Calculated properties

Within DFT-PBE, ordered Ta₀.₅Nb₀.₅Co₂ (space group F-43m, cubic) is found to have a density of states within about 0.2 eV of the Fermi level of 1.524 states/eV per atom, a spin polarisation near the Fermi level of -12.45 % and a largest spin moment on one atom of 0.265 μB.